Compound, System, Functional, Remark, Bond dissociation energy (BDE) at 0 K [eV]
gas-phase dissociation MoEtCl3 → MoEtCl2 + Cl, -, PBE0-D3(BJ)//ωB97X-D3(BJ), not checked against measurements, 3.77
gas-phase MgCl(NCO) fragmentation yielding MgCl and NCO, -, CCSD(T)//ωB97X-D3(BJ), not checked against measurements, 4.79
gas-phase dissociation BMe2(O2CH) → BMe2 + O2CH, -, PBE0-D3(BJ)//ωB97X-D3(BJ), not checked against measurements, 5.47
gas-phase dissociation SnMeCl2 → SnMeCl + Cl, -, r2SCAN-D4//ωB97X-D3(BJ), not checked against measurements, 2.71
gas-phase dissociation SiMe3(iPr) → SiMe2(iPr) + CH3, -, ωB97M-V//ωB97X-D3(BJ), not checked against measurements, 4.03
reaction CF3SH(g) → CF2SH(g) + F(g), parent molecule: trifluoromethanethiol, r2SCAN-D4//ωB97X-D3(BJ), not checked against measurements, 5.02
the gas-phase dissociation SnMe2Cl2 → SnMeCl2 + CH3, -, B2GP-PLYP-D3(BJ)//ωB97X-D3(BJ), not checked against measurements, 2.85
the gas-phase dissociation Se(OH)(OEt) → Se(OEt) + OH, -, ωB97M-V//ωB97X-D3(BJ), not checked against measurements, 2.84